Calculated properties

* amorphous Al2O3 with 7.2 OH per nm², full inhibitor layer of chlorotrimethylsilane (bound by SiMe3Cl + H* → SiC3H9* + HCl), 1.11 nm² cell, 2.7 molecules per nm²: rev-vdW-DF2//r2SCAN+rVV10 (remark: r2SCAN+rVV10 missed its lab check on layers' densities and losses; one patch of a glass that a learned potential made; the slab has a lower form) mean per-molecule reaction energy (ΔE) -0.29 eV, ΔE_rxn for re-adsorbing the most weakly bound molecule -0.22 eV
* a-SiO2 in the dried state (surface concentration of free OH: 1.4/nm²) with Si sites that are strained and exposed, full inhibitor layer of aniline (bound by aniline → C6H6N* + H*, opening a bond of the surface), 1.45 nm² cell, 1.4 molecules per nm²: rev-vdW-DF2//r2SCAN+rVV10 (remark: r2SCAN+rVV10 missed its lab check on layers' densities and losses; one more molecule would fit; one patch of a glass that a learned potential made; sensitive to the site; the slab has a lower form) mean per-molecule reaction energy (ΔE) -1.93 eV
* amorphous Si3N4 with 4.3 NH2 and 4.3 NH per nm², full inhibitor layer of acetic acid (bound by AcOH + NH2* → C2H3O2* + NH3), 1.16 nm² cell, 4.3 molecules per nm²: optB88-vdW//r2SCAN+rVV10 (remark: r2SCAN+rVV10 missed its lab check on layers' densities and losses; one patch of a glass that a learned potential made; the slab has a lower form) mean per-molecule reaction energy (ΔE) -0.60 eV, ΔE_rxn for re-adsorbing the most weakly bound molecule -0.51 eV
* Cu(111) (clean surface), full inhibitor layer of pentanenitrile (bound by BuCN → C5H8N* + ½ H2), 1.48 nm² cell, 6.1 molecules per nm²: r2SCAN+rVV10 (remark: this method missed its lab check on layers' densities and losses; the full layer is unfavourable at 200 °C and 100 Pa; this layer may not form) mean per-molecule reaction energy (ΔE) 0.01 eV, ΔE_rxn for re-adsorbing the most weakly bound molecule -0.18 eV
* Mo(110) (clean surface), full inhibitor layer of butyltrihydroxysilane (bound by Si(nBu)(OH)3 → SiC4H11O3* + ½ H2), 1.54 nm² cell, 5.2 molecules per nm²: rev-vdW-DF2//r2SCAN+rVV10 (remark: r2SCAN+rVV10 missed its lab check on layers' densities and losses; its electronic state is in doubt) mean per-molecule reaction energy (ΔE) -2.39 eV
* a-MoO3 with 4.1 OH/nm² (Mo native oxide model), full inhibitor layer of trimethoxy(propyl)silane (bound by Si(nPr)(OMe)3 → SiC5H13O2* + CH3O*), 1.46 nm² cell, 1.4 molecules per nm²: HSE06-D3(BJ)//r2SCAN+rVV10 (remark: r2SCAN+rVV10 missed its lab check on layers' densities and losses; not fully relaxed; one patch of a glass that a learned potential made; the reference surface relaxed to a lower form) mean per-molecule reaction energy (ΔE) -1.02 eV, ΔE_rxn for re-adsorbing the most weakly bound molecule -1.04 eV
* Cu2O(100) surface bearing 5.6 bridging OH groups per nm², representing the native oxide of copper, full inhibitor layer of aniline (bound by aniline + OH* → C6H6N* + H2O), 1.43 nm² cell, 4.2 molecules per nm²: rev-vdW-DF2//r2SCAN+rVV10 (remark: r2SCAN+rVV10 missed its lab check on layers' densities and losses) mean per-molecule reaction energy (ΔE) -0.37 eV, ΔE_rxn for re-adsorbing the most weakly bound molecule -0.46 eV
* W(110) (clean surface), full inhibitor layer of benzaldehyde (bound by benzaldehyde → C7H5O* + ½ H2), 1.48 nm² cell, 2.0 molecules per nm²: r2SCAN+rVV10 (remark: this method missed its lab check on layers' densities and losses) mean per-molecule reaction energy (ΔE) -3.93 eV, ΔE_rxn for re-adsorbing the most weakly bound molecule -3.81 eV